DFT results

Q: What does HSE06 give for AlWO4 [C2/m]?
A: The theoretical minimum direct band gap is 2.39 eV.

Task: estimate the HSE06 result for Mg4ZnO5 [C2/m].
Answer: theoretical minimum direct band gap 5.76 eV

Q: What does HSE06 give for Li1 Na1 O21 Si10 [P-1]?
A: The theoretical minimum direct band gap is 6.28 eV.

Task: estimate the HSE06 result for Ag3 F1 S1 [P1].
Answer: theoretical minimum direct band gap 1.07 eV

Task: estimate the r²SCAN result for Cu1 O6 Ru1 Ti1 [Pna2_1].
Answer: theoretical minimum direct band gap 0.28 eV

Task: estimate the HSE06 result for Cs2 F2 Gd1 H4 Na1 [Imm2].
Answer: theoretical minimum direct band gap 4.18 eV

Q: What does HSE06 give for Ca1 Lu2 Te4 [R-3m]?
A: The theoretical minimum direct band gap is 2.55 eV.

Task: estimate the r2SCAN+U+rVV10 result for triclinic CuWO4 [P-1].
Answer: theoretical minimum direct band gap 1.21 eV

Q: What does HSE06 give for Rh2Sn3S3 [R-3]?
A: The theoretical minimum direct band gap is 1.10 eV.

Task: estimate the HSE06 result for Ac3 La1 O4 Te2 [C2/m].
Answer: theoretical minimum direct band gap 2.92 eV, theoretical band gap with SOC 2.64 eV, mass per unit volume 7.89 g/cm3 and formation energy ΔEcp relative to the most competing phases 3 meV per atom

Task: estimate the r2SCANh result for Ac2 Ag1 Li1 O4 [P4/mmm].
Answer: theoretical minimum direct band gap 3.25 eV, theoretical band gap with SOC 1.97 eV, mass per unit volume 8.17 g/cm3 and formation energy ΔEcp relative to the most competing phases 84 meV per atom

Task: estimate the HSE06 result for Cs1 O2 Pm1 [P6_3/mmc] (remark: 4f levels left out).
Answer: theoretical minimum direct band gap 4.34 eV and theoretical band gap with SOC 4.22 eV

Task: estimate the HSE06+D3 result for F1 Ga8 H1 N8 O3 Zn3 [Cmc2_1].
Answer: theoretical minimum direct band gap 2.48 eV, theoretical band gap with SOC 2.48 eV, mass per unit volume 5.76 g/cm3 and formation energy ΔEcp relative to the most competing phases 22 meV per atom

Task: estimate the HSE06 result for Bi2 O5 Sr2 [P2_1/m].
Answer: theoretical minimum direct band gap 3.34 eV, theoretical band gap with SOC 3.23 eV, mass per unit volume 6.47 g/cm3 and formation energy ΔEcp relative to the most competing phases -29 meV per atom
Experiment gives Bi2 O5 Sr2 (phase not stated) a density of 6.628 g/cm³ (from XRD lattice parameters).

Task: estimate the HSE06 result for hafnium orthosilicate [I4_1/amd].
Answer: theoretical minimum direct band gap 7.68 eV

Q: What does HSE06 give for Ir1 La6 O12 [R-3]?
A: The theoretical minimum direct band gap is 2.29 eV.

Q: What does HSE06 give for Ca2LaAgAsBr5 [P-3m1]?
A: The theoretical minimum direct band gap is 2.19 eV and the theoretical band gap with SOC is 2.02 eV.

Task: estimate the HSE06 result for Cd2 In1 O6 Sb1 [R3].
Answer: theoretical minimum direct band gap 2.68 eV

Q: What does r²SCAN give for caustic potash [Cmcm]?
A: The theoretical minimum direct band gap is 3.99 eV.

Q: What does HSE06 give for Ge3 Li6 S8 Te2 Zn1 [C2]?
A: The theoretical minimum direct band gap is 3.01 eV and the theoretical band gap with SOC is 2.94 eV.

Task: estimate the HSE06 result for B1 Mo1 S3 [P-3m1].
Answer: theoretical minimum direct band gap 2.33 eV and theoretical band gap with SOC 1.64 eV

Q: What does HSE06 give for K2MgCl4 [Fd-3m]?
A: The theoretical minimum direct band gap is 6.45 eV.

Q: What does HSE06 give for Ca2 Mg1 Se2 Te1 [Immm]?
A: The theoretical minimum direct band gap is 2.67 eV and the theoretical band gap with SOC is 2.44 eV.

Q: What does HSE06 give for gallium orthoniobate [C2/m]?
A: The theoretical minimum direct band gap is 5.41 eV and the theoretical band gap with SOC is 5.12 eV.